Simulation summary

1. NbPd6Ga [P4/mmm]: MACE-MPA-0 (machine-learned potential) bulk modulus 179 GPa
2. VSiO2 [R-3m, #166]: DFT-PBEsol bulk modulus 202 GPa
3. FeNbVO6 [P1, #1]: SevenNet-l3i5 (machine-learned potential) (remark: doubtful: it relaxed to a cell whose proportions differ from the given one's by over 8%) bulk modulus 89 GPa
4. Sn3PbO8 [Pm]: DFT-PBEsol bulk modulus 115 GPa
5. CsKS [R-3m, #166]: DFT (LDA) bulk modulus 21 GPa
6. BaNi3Zn2 [P6/mmm, #191]: MACE-MPA-0 (machine-learned potential) bulk modulus 70 GPa
7. Au6TeSe6 [R-3m, #166]: SevenNet-l3i5 (machine-learned potential) (remark: doubtful: the cell is unstable against strain in DFT) bulk modulus 61 GPa
8. CsNaAg2Se2 [P-3m1]: DFT-PBEsol bulk modulus 34 GPa